r²SCAN predicts that monoclinic SrPt<sub>2</sub>SnSb [P2<sub>1</sub>/m] has a states at the Fermi level of 0.41 per eV per atom. r2SCAN+rVV10 predicts that orthorhombic Y<sub>3</sub>SbS [Cmcm] has a states at the Fermi level of 0.52 per eV per atom. r²SCAN gives tetragonal MgPt<sub>7</sub>Sb<sub>2</sub> [I4/mmm] a states at the Fermi level of 0.44 per eV per atom. r²SCAN gives NdCu4Au [F-43m] a states at the Fermi level of 0.40 per eV per atom.